Calculations on BaRh2O6 in P-31m with LDA yield a calculated band gap of 0.00 eV. With r2SCAN, we obtain for rhombohedral AlGa3N3P in R3m (-1% isotropic strain within the (0001) plane) a calculated band gap of 0.40 eV. Calculations on tetragonal InLa2O2 in I4/mmm (biaxially strained by +1.6% in the (001) plane, cell otherwise fixed) with HSE06 yield a calculated band gap of 0.00 eV. Calculations on tetragonal RhIn2 in I4/mcm with WC yield a calculated band gap of 0.00 eV. Calculations on monoclinic SnCdAg2Se2Te2 in C2 with OFR2 (remark: doubtful: the gap is so narrow that the bands may be crossed or inverted) yield a calculated band gap of 0.11 eV. Calculations on orthorhombic Ge3O4 in Pbam with r2SCAN yield a calculated band gap of 1.89 eV. Calculations on monoclinic CoRhScSi2 in C2 (+1% [100] uniaxial strain) with r2SCAN yield a calculated band gap of 0.00 eV. With r2SCAN+D3(BJ), we obtain for C6H10N4O in P-1 (at 1 GPa) a calculated band gap of 4.21 eV.